Compound & Space group & Method & D$_{calc}$ [g/cc] & E$_{hull}$ (compound itself excluded from the hull) [meV per atom] & E$_{coh}$ per atom [eV per atom] & DOS(E$_{F}$) [per eV per atom] \\
\hline
Li$_{2}$Pd$_{2}$H & P4/mmm & r²SCAN+rVV10 & 6.67 & 34 & 3.26 & 0.27 \\